We ran r²SCAN on the (101) surface plane of La23 O48 Ru1 (space group Pm, #6) and found that its specific surface energy is 0.76 J m-2.
We ran r²SCAN on the (102) surface plane of Nb1 O3 Tl1 (space group P1, #1) (remark: perhaps lowered by a distortion) and found that its specific surface energy is 0.68 J m-2.
When the (0001) surface plane of B1 Be2 F1 O3 (space group R-3c, #167) is calculated with r²SCAN (remark: may be polar), the specific surface energy is 2.05 J m-2.
We ran r2SCAN+rVV10 on the (411) surface plane of As2 Se6 Zn3 (space group I-43m, #217) (remark: may be polar) and found that its specific surface energy is 0.63 J m-2.
When the (021) surface of SnGeP4N8 (space group Pc) is calculated with r2SCAN+rVV10 (remark: perhaps lowered by a distortion), the specific surface energy is 1.37 J m-2.
We ran r2SCAN+U on the (10-12) surface plane of Ca1 Mn1 O6 Te1 (space group P312, #149) (remark: may be polar) and found that its specific surface energy is 1.17 J m-2.
We ran r²SCAN on the (10-1) surface plane of Gd1 In7 S1 Se19 (space group P2_1, #4) and found that its specific surface energy is 0.06 J m-2.
When the (116) surface plane of Ca1 Nd2 Os3 Si9 (space group I4mm, #107) is calculated with r²SCAN, the specific surface energy is 1.46 J m-2.
We ran r²SCAN on the (01-11) surface of Dy2O2S (space group P-3m1) and found that its specific surface energy is 0.84 J m-2.
When the (11-22) surface of NbN (space group P-62m) is calculated with r²SCAN, the specific surface energy is 2.54 J m-2.
When the (20-23) surface plane of Ga2 Hf2 N1 (space group P6_3/mmc, #194) is calculated with r²SCAN, the specific surface energy is 1.52 J m-2.
We ran r²SCAN on the (011) surface plane of Cu1 S1 Se1 Tb1 (space group P2_1/c, #14) and found that its specific surface energy is 0.65 J m-2.